1. O vacancy near the (11̄00)-oriented 4H-SiC/SiO₂ interface, a-SiO₂ side, 1.3 Å from interface 1, site with 2 Si nearest neighbors: r2SCAN meta-GGA (remark: one site in one model; its rebonding leaves an atom further out short of a bond; not converged with the cell's size; the same calculation in HSE06 missed its lab check) effective correlation energy U (charge +1) -1.65 eV